Within rev-vdW-DF2 with spin-orbit coupling, monolayer HfSe2 on a polar monolayer of α-In2Se3-type In2Te3 (2×2 on √3×√3 cells, rotated by 30°, the polar layer strained to fit, the polar layer's dipole away from HfSe2, which lies on its sixfold side) (remark: not checked against measurements) is found to have a VBM energy difference ΔE_VBM (HfSe2 minus polar layer) of 0.037 eV, a vacuum-aligned VBM of HfSe2 (vacuum taken below the polar layer) of -4.568 eV, a conduction band offset ΔE_c (HfSe2 minus polar layer) of -0.141 eV and a conduction band minimum of HfSe2 relative to the vacuum level below the polar layer of -4.275 eV.